Within r²SCAN+rVV10, initially bare Ru(0001), after adsorbing 7.9 H per nm² (0.76 nm² cell) (remark: from a provisional projection) is found to have a mean ICOHP of the intact back bonds to Ru before the modification (surface Ru bonded to 1 H of the added atoms) of -1.57 eV and a mean ICOHP of the intact back bonds to Ru after the modification (surface Ru bonded to 1 H of the added atoms) of -1.52 eV.
initially bare RuAl(110), after adsorbing 12.0 S per nm² (1.00 nm² cell) was studied in r²SCAN+rVV10 (remark: a rebuilt layer, which a real surface needn't reach; from a provisional projection; r2SCAN+rVV10's magnetism here may be an artefact), where its mean ICOHP of the intact back bonds to Ru before the modification (lifted surface Al bonded to 3 S of the added atoms) equals -2.08 eV and its mean ICOHP of the intact back bonds to Ru after the modification (lifted surface Al bonded to 3 S of the added atoms) equals -1.80 eV.